Calculated properties

Compound  System  Method  Remark  Voronoi atomic spin population ρ [electrons]
diamond cubic elemental silicon  (N_Si + C_Si) complex, charge 0, spin 1/2, about C3v symmetry, nucleus: Si with 4 Si at 2.35 to 2.36 Å, 5.54 Å from the atom with the most spin, mean of 3 alike  r²SCAN on HSE06 geometries  sensitive to the k-mesh  0.012